Computed values

r2SCAN+rVV10 predicts that ZnSnAs2 (110) (I-42d) covered by InGaP2 (100) (P-4m2) [zincblende (110)] has a reversible work per unit area to separate the interface into two free surfaces of 1.71 J/m², a min. cross-interface atomic distance of 2.35 angstrom and an interface dipole of 0.20 eV.

r2SCAN+rVV10 predicts that Fe(110) on Ta-ended TaN(0001) (ε-TaN structure) has a reversible work per unit area to separate the interface into two free surfaces of 5.54 J/m², a work of adhesion W_ad (at most 2γ_metal) of 5.54 J/m², a Young–Dupré contact angle of 18 degrees and an equilibrium interfacial distance d_0 of 2.03 angstrom.

r2SCAN+rVV10 predicts that HgCdTe2 (100) (P-4m2) [zincblende (110)] covered by TiIr3 (110) (Pm-3m) (remark: this method failed a lab check: work of separation) has a work per unit area to separate the interface into two free surfaces of 2.17 J/m².

r2SCAN+rVV10 predicts that Ba4Sb2O (001) (I4/mmm) covered by ZnGeP2 (100) (I-42d) has a work per unit area to separate the interface into two free surfaces of 1.22 J/m², a smallest cross-interface atomic separation of 2.58 angstrom and an interface dipole of 1.02 eV.

r2SCAN+rVV10 predicts that InN (10-10) (P6_3mc) covered by Ni2Si (101) (Pnma) (remark: this method failed a lab check: work of separation) has a work per unit area to separate the interface into two free surfaces of 2.60 J/m².

r2SCAN+rVV10 gives CdS (10-10) (P6_3mc) covered by GaAs (111)B (F-43m) a work per unit area to separate the interface into two free surfaces of 1.05 J/m², a smallest cross-interface atomic separation of 2.34 angstrom and an interface dipole of -0.57 eV.

r2SCAN+rVV10 gives Pt2Si (112) (I4/mmm) covered by Zr5Si3 (10-10) (P6_3/mcm) a work per unit area to separate the interface into two free surfaces of 3.89 J/m², a smallest cross-interface atomic separation of 2.39 angstrom and an interfacial contact potential of -1.78 eV.

r2SCAN+rVV10 gives GaN (111)A (F-43m) covered by Hf (0001) (P6_3/mmc) (remark: this method failed a lab check: work of separation) a work per unit area to separate the interface into two free surfaces of 5.16 J/m².

r2SCAN+rVV10 gives C2/m MnPS3(001) on Pmn21 Cu2HgSiS4(110) a work per unit area to separate the interface into two free surfaces of 0.24 J/m², a smallest cross-interface atomic separation of 3.19 angstrom and an interface dipole of -0.22 eV.

r2SCAN+rVV10 predicts that R-3m GeSb2Te4(0001) on P4/mbm RbAlF4(001) has a work per unit area to separate the interface into two free surfaces of 0.14 J/m², a smallest cross-interface atomic separation of 3.81 angstrom and an interface dipole of 0.19 eV.

r2SCAN+rVV10 gives Cu2HgGeS4 (001) (I-42m) covered by Si3Ge (110) (P-4m2) [diamond structure (100)] a work per unit area to separate the interface into two free surfaces of 1.57 J/m², a smallest cross-interface atomic separation of 2.15 angstrom and an interface dipole of 0.01 eV.

r2SCAN+rVV10 gives SrO2 (001) (I4/mmm) covered by PdHg (101) (P4/mmm) (remark: this method failed a lab check: work of separation) a work per unit area to separate the interface into two free surfaces of 0.60 J/m².